4H-SiC, vanadium-for-Si substitution neighboring a Cl-for-C substitution, 4H polytype, charge +3, spin 1/2, on the quasi-cubic site of C and the quasi-cubic site of Si, about Cs symmetry, nucleus: C with 4 Si at 1.85 to 1.89 Å, 3.96 Å from the atom with the most spin, mean of 2 alike | DD-PBE0 on HSE06 geometries | ¹³C isotropic hyperfine parameter a_iso: 8.03 MHz | ¹³C anisotropic hyperfine parameter b (A∥ = a + 2b): 1.15 MHz | local spin population from Voronoi analysis: 0.009 electrons
C (Fd-3m), Mg on C's site next to a vacancy of C, charge +1, spin 3/2, about C2h symmetry, nucleus: C with 4 C at 1.53 to 1.55 Å, 2.4 Å from the atom with the most spin, mean of 2 alike | hybrid DFT (HSE06) (remark: a state with opposed spins is lower; the ground state is unsure) | ¹³C isotropic hyperfine parameter a_iso: 8.34 MHz | ¹³C anisotropic hyperfine parameter b (A∥ = a + 2b): 1.60 MHz | local spin population from Voronoi analysis: 0.034 electrons | site-projected net spin of s character (PAW sphere): 0.004 electrons | p-projected spin magnetization within the atom's PAW sphere: 0.023 electrons